DFT results

Crystal; System; Method; Remark; Result
amorphous SiO2 with 4.1×10¹⁴ OH/cm²; "reaction O-H* + NiCp2 → O-Ni(C5H5)* + CpH (NiCp2 = bis(cyclopentadienyl)nickel) at a full inhibitor layer of (dimethylamino)trimethylsilane (bound by SiMe3(NMe2) + H* → SiC3H9* + C2H7N; 2.8 per nm²), less one molecule per cell,, 1.45 nm² supercell, gas pressure 10 Pa"; transition-state theory on optB88-vdW//r²SCAN+rVV10; "not checked against measurements; one patch of a glass that a learned potential made; the slab has a lower form; with estimated vibrations"; "Arrhenius activation energy at 250 °C, relative to the adsorbed state 1.17 eV; decadic logarithm of the rate coefficient in s⁻¹ for reaction out of the adsorbed state at 250 °C 0.5; log10(k_−1/s⁻¹) for the reverse step at 250 °C 2.5; Arrhenius activation energy for desorption of the gaseous product at 250 °C 1.09 eV; log10 of the first-order rate constant for desorption of the gaseous product in s⁻¹ at 250 °C 6.2; lg of the reactive collision probability at the surface at 250 °C -8.1"
Ru(0001) (clean surface); "reaction Ru(acac)3 → Ru(acac)2* + acac* (Ru(acac)3 = tris(acetylacetonato)ruthenium) at a full inhibitor layer of (dimethylamino)trimethylsilane (bound by SiMe3(NMe2) → SiC5H14N* + ½ H2; 1.9 per nm²), supercell area of 1.57 nm²"; optB88-vdW//r²SCAN+rVV10; "not checked against measurements; from a constrained structure, not a true saddle; the inhibitors move aside, over an unknown barrier"; "transition-state energy relative to the separated reactants 2.84 eV; transition-state energy relative to the adsorbed state 4.05 eV; change in transition-state energy due to the inhibitor (inhibited − uninhibited, most favorable site on each) 5.75 eV"
Cu(111) (clean surface); "reaction HfCl4 → HfCl3* + Cl* at a full inhibitor layer of phenylphosphonic acid (bound by PhPO3H2 → PC6H6O3* + ½ H2; 4.7 per nm²), less one molecule per cell,, 1.48 nm² supercell, gas pressure 10 Pa"; transition-state theory on r²SCAN+rVV10; "not checked against measurements; from a constrained structure, not a true saddle; the inhibitors move aside, over an unknown barrier; the rate leaves out the wait in a deeper state, so may be far too fast; the top may be a constrained point on the way into the layer; with estimated vibrations"; "common logarithm of the net per-site reaction rate in s⁻¹ at 150 °C, competition from other reactions ignored 1.6; common logarithm of the net per-site reaction rate in s⁻¹ at 250 °C, competition from other reactions ignored 1.2; common logarithm of the net per-site reaction rate in s⁻¹ at 350 °C, competition from other reactions ignored 0.9"
W(110) (clean surface); "MoF6 adsorbed on a full inhibitor layer of ethanol (bound by EtOH → C2H5O* + ½ H2; 6.7 per nm²), supercell area of 1.48 nm²"; transition-state theory on r²SCAN+rVV10; "not checked against measurements; it binds more strongly between the inhibitors; the adsorbed precursor is ionized, so this holds only at about one per cell; with estimated vibrations"; "Arrhenius parameter Ea of molecular desorption at 400 °C 1.76 eV; log10(ν_des / s⁻¹) for desorption of the intact molecule at 400 °C 15.3; log10 k_des (k_des in s⁻¹) for desorption of the intact molecule at 250 °C -1.7; log10 k_des (k_des in s⁻¹) for desorption of the intact molecule at 400 °C 2.2; log10 k_des (k_des in s⁻¹) for desorption of the intact molecule at 550 °C 4.5"